* trigonal Sn$_{3}$Ga$_{3}$Au$_{4}$ in No. 156: r2SCAN unscreened Drude plasma frequency ħω_p 5.76 eV, unscreened plasma energy (minimum over polarisation directions) 4.93 eV, lowest plasmon energy 13.26 eV, localized surface plasmon resonance quality factor −ε$_{1}$/ε$_{2}$ at 633 nm 0.77, solar energy absorption of an opaque layer 24 %, T$_{lum}$ (film thickness 10 nm) 14 %
* hexagonal Nb$_{4}$GeC$_{2}$N in No. 187: r2SCAN unscreened Drude plasma frequency ħω_p 5.17 eV, unscreened plasma energy (minimum over polarisation directions) 3.63 eV, lowest plasmon energy 22.32 eV, solar energy absorption of an opaque layer 40 %, T$_{lum}$ (film thickness 10 nm) 24 %, width of the photon-energy range with hyperbolic dispersion 0.00 eV
* rhombohedral AlCr$_{3}$Ta$_{2}$ in No. 166: r2SCAN unscreened Drude plasma frequency ħω_p 4.24 eV, unscreened plasma energy (minimum over polarisation directions) 3.88 eV, lowest plasmon energy 21.59 eV, solar energy absorption of an opaque layer 38 %, T$_{lum}$ (film thickness 10 nm) 14 %, width of the photon-energy range with hyperbolic dispersion 0.00 eV
* inverse Heusler GaCoFe$_{2}$: r2SCAN unscreened Drude plasma frequency ħω_p 6.45 eV, lowest plasmon energy 16.11 eV, localized surface plasmon resonance quality factor −ε$_{1}$/ε$_{2}$ at 633 nm 0.13, solar energy absorption of an opaque layer 37 %, T$_{lum}$ (film thickness 10 nm) 21 %, absorptive part ε$_{2}$ of the interband dielectric function averaged from 800 to 2500 nm 12
* Nb6SnSb in Amm2: r2SCAN unscreened Drude plasma frequency ħω_p 2.94 eV, unscreened plasma energy (minimum over polarisation directions) 2.37 eV, lowest plasmon energy 19.63 eV, solar energy absorption of an opaque layer 41 %, T$_{lum}$ (film thickness 10 nm) 19 %, width of the photon-energy range with hyperbolic dispersion 0.00 eV
* cubic SnPt$_{4}$Sr in No. 216: r2SCAN unscreened Drude plasma frequency ħω_p 3.58 eV, lowest plasmon energy 12.37 eV, solar energy absorption of an opaque layer 40 %, T$_{lum}$ (film thickness 10 nm) 15 %, absorptive part ε$_{2}$ of the interband dielectric function averaged from 800 to 2500 nm 39
* orthorhombic Ga$_{9}$Au$_{2}$Ca$_{3}$ in No. 71: r2SCAN unscreened Drude plasma frequency ħω_p 3.90 eV, unscreened plasma energy (minimum over polarisation directions) 3.13 eV, lowest plasmon energy 13.59 eV, localized surface plasmon resonance quality factor −ε$_{1}$/ε$_{2}$ at 633 nm 0.20, solar energy absorption of an opaque layer 35 %, T$_{lum}$ (film thickness 10 nm) 15 %
* Mo4GaAlC2 in P-6m2: r2SCAN unscreened Drude plasma frequency ħω_p 4.90 eV, unscreened plasma energy (minimum over polarisation directions) 2.50 eV, lowest plasmon energy 22.39 eV, localized surface plasmon resonance quality factor −ε$_{1}$/ε$_{2}$ at 633 nm 0.30, solar energy absorption of an opaque layer 43 %, T$_{lum}$ (film thickness 10 nm) 37 %
* tetragonal Pt$_{4}$NbMg$_{3}$ in No. 123: r2SCAN unscreened Drude plasma frequency ħω_p 5.74 eV, unscreened plasma energy (minimum over polarisation directions) 5.50 eV, lowest plasmon energy 16.67 eV, localized surface plasmon resonance quality factor −ε$_{1}$/ε$_{2}$ at 633 nm 0.48, solar energy absorption of an opaque layer 33 %, T$_{lum}$ (film thickness 10 nm) 25 %
* rhombohedral InAu$_{4}$Mg$_{2}$Y in No. 166: r2SCAN unscreened Drude plasma frequency ħω_p 5.64 eV, lowest plasmon energy 11.49 eV, localized surface plasmon resonance quality factor −ε$_{1}$/ε$_{2}$ at 633 nm 0.62, solar energy absorption of an opaque layer 29 %, T$_{lum}$ (film thickness 10 nm) 23 %, width of the photon-energy range with hyperbolic dispersion 0.00 eV
* monoclinic Sn$_{2}$Ba$_{3}$N$_{2}$ in No. 11: r2SCAN+rVV10 unscreened Drude plasma frequency ħω_p 2.04 eV, unscreened plasma energy (minimum over polarisation directions) 0.52 eV, lowest plasmon energy 10.48 eV, solar energy absorption of an opaque layer 68 %, T$_{lum}$ (film thickness 10 nm) 48 %, width of the photon-energy range with hyperbolic dispersion 0.61 eV
* orthorhombic PdLa$_{2}$Ge$_{3}$ in No. 44: r2SCAN unscreened Drude plasma frequency ħω_p 3.06 eV, unscreened plasma energy (minimum over polarisation directions) 2.88 eV, lowest plasmon energy 13.57 eV, solar energy absorption of an opaque layer 49 %, T$_{lum}$ (film thickness 10 nm) 27 %, width of the photon-energy range with hyperbolic dispersion 0.00 eV
* Sc4Ni2InSi4 in C2/m: r2SCAN unscreened Drude plasma frequency ħω_p 2.04 eV, unscreened plasma energy (minimum over polarisation directions) 1.56 eV, lowest plasmon energy 16.34 eV, solar energy absorption of an opaque layer 48 %, T$_{lum}$ (film thickness 10 nm) 26 %, width of the photon-energy range with hyperbolic dispersion 0.00 eV
* tetragonal RuFeTaTi in No. 99: r2SCAN unscreened Drude plasma frequency ħω_p 4.39 eV, unscreened plasma energy (minimum over polarisation directions) 4.30 eV, lowest plasmon energy 15.75 eV, solar energy absorption of an opaque layer 44 %, T$_{lum}$ (film thickness 10 nm) 16 %, width of the photon-energy range with hyperbolic dispersion 0.00 eV
* monoclinic AlIr$_{2}$La$_{2}$ in No. 15: r2SCAN unscreened Drude plasma frequency ħω_p 2.32 eV, unscreened plasma energy (minimum over polarisation directions) 2.20 eV, lowest plasmon energy 12.27 eV, solar energy absorption of an opaque layer 45 %, T$_{lum}$ (film thickness 10 nm) 27 %, width of the photon-energy range with hyperbolic dispersion 0.00 eV
* orthorhombic Cu$_{2}$PdSr in No. 59: r2SCAN unscreened Drude plasma frequency ħω_p 4.38 eV, unscreened plasma energy (minimum over polarisation directions) 2.84 eV, lowest plasmon energy 6.84 eV, localized surface plasmon resonance quality factor −ε$_{1}$/ε$_{2}$ at 633 nm 0.38, solar energy absorption of an opaque layer 40 %, T$_{lum}$ (film thickness 10 nm) 40 %